Computed values

r²SCAN ΔSCF run on amorphous InGaZnO4, metal atom (of those within 4 Å) whose 1s level changes most at an O vacancy (charge +2) (remark: not checked against measurements; a learned potential made the glass; without the cell's charged background, about 0.2 eV higher per unit of positive charge; some sites include a lasting rearrangement of the glass) finished: average In 3d binding energy shift of the 8 In atoms coordinated by 4 O, with respect to the In average in the defect-free film = 0.51 eV, average In 3d binding energy shift of the 13 In atoms coordinated by 5 O, with respect to the In average in the defect-free film = 0.36 eV, mean Zn 2p core-level binding-energy shift over 32 Zn sites (relative to the Zn mean in the defect-free film) = 0.52 eV, minimum Zn 2p core-level binding-energy shift over 32 Zn sites (relative to the Zn mean in the defect-free film) = -0.75 eV, ΔBE(Zn 2p) relative to the Zn mean in the defect-free film (max of 32 Zn sites) = 1.21 eV, average Zn 2p binding energy shift of the 12 Zn atoms coordinated by 3 O, with respect to the Zn average in the defect-free film = 0.81 eV